{"compound": "Ti3VO8", "space_group": "Cmmm", "system": "neutral H interstitial, 24-atom cell", "method": "r²SCAN", "remark": "doubtful: the average over energy may be far from the value at the Fermi level itself, and can even change the other way", "spin polarization around the Fermi energy [%]": 96.58}